DFT results

Ga4TeSe3 in P3m1 (+1.2% uniaxial strain along [11-20]) was studied in PBE+rVV10L, where its hole effective mass mh* harmonically averaged over directions equals 0.122 m_0.

Ru2CoPtSi8 in R-3m was studied in r²SCAN, where its near-Fermi-level density of states (DOS, window half-width ≈ 0.4 eV) equals 0.391 states/eV per atom.

ZrHfGe2O8 in #82 (ε_biax = +2.25% in the (100) plane, all other strains zero) was studied in SevenNet-l3i5 (machine-learned potential), where its strain energy equals 14.94 meV/atom and its average in-plane stress (tensile positive) equals 9.402 GPa.

Within GGA-PBEsol, GaInNAs in #156 (-1% (0001) biaxial strain) is found to have a calculated electronic band gap of 0.00 eV.

Sc2O2Se in #139 was studied in rev-vdW-DF2, where its hole effective mass mh* harmonically averaged over directions equals 0.497 m_0.

Within LAK, AlIn2P2Sb in #44 (ε_biax = -3% in the (001) plane, all other strains zero) is found to have a calculated smallest direct gap of 1.198 eV.

Within GGA-PBEsol, Mg5Se2Te3 in Cm is found to have a formation enthalpy of -0.97 eV/atom.

MoW in #123 was studied in GGA-PBE, where its V/N equals 15.9 Å³ per atom.